Computed values

Gd2S3-type scandium(III) oxide | r2SCAN | electron density of states mass: 0.86 m_e | effective density of conduction states at 300 K: 2e+19 per cm³ | distance to the next conduction band: 0.46 eV | hole mass: 1.6 m_e | hole density of states mass: 3.4 m_e | effective density of valence states at 300 K: 1.6e+20 per cm³